Computed values

When Li₄CrO₄ in Cmcm, orthorhombic is calculated with r2SCAN+U, the distance between the nearest chromium and oxygen atoms is 1.78 angstrom and the distance between the nearest lithium and oxygen atoms is 1.90 angstrom.